Calculated properties

[HISS] Zr2ZnIn [I4/mmm]: calculated bandgap = 0.00 eV
[SCAN+rVV10] VInSbF6 [P3]: calculated bandgap = 1.27 eV
[OFR2] SnPt2Se6 [P-3m1]: calculated bandgap = 0.00 eV
[WC] Pt3Ag2Cu [P-3m1]: calculated bandgap = 0.00 eV